Calculated properties

beta-InCl (Cmcm) by DD-RSH-CAM => theoretical E_gap 2.4 eV
Ca2SiGe3O10 (P-1) by HISS => theoretical E_gap 6.0 eV
palladium platinum hydride PdPtH6 (R-3), -0.8% biaxial strain parallel to (10-10) by SevenNet-l3i5 (machine-learned potential) => frequency of the lowest Γ-point optical mode (negative values denote imaginary frequencies) -430.3 cm^-1
francium bismuth nitride FrBiN2 (Fd-3m) by LDA+SOC (remark: without LO-TO splitting) => highest-frequency Γ mode without LO–TO splitting 797 cm^-1